Simulation summary

Calculations on W₃MoSe₈ (space group P6̄m2, no. 187) with r²SCAN yield an electronic part of the relative permittivity at the r²SCAN level of 12.00.
Calculations on AgCd₂AlSe₄ (space group Pmn2₁, no. 31) with r²SCAN yield an E_f of -0.75 eV atom⁻¹.